Simulation summary

When selenium replacing oxygen (Se_O) in monoclinic ZrO2 (P21/c) (charge -1, spin 1/2, on the O site with 3 Zr at a mean 2.09 Å, about C1 symmetry, nucleus: Zr with 7 O at 2.06 to 2.29 Å, 3.13 Å from the atom with the most spin) is calculated with DD-PBE0 on HSE06 geometries (remark: not checked against measurements), the e²qQ/h (⁹¹Zr) is -7.58 MHz.
When a 4-atom Ni cluster on bare RuO2(110) (unreacted with the surface) is calculated with RPBE (remark: the same calculation in r2SCAN+rVV10 missed its lab check; the slab's magnetism may be an artefact), the relative energy of the upright or heaped isomer with respect to the flat-lying isomer is 0.29 eV.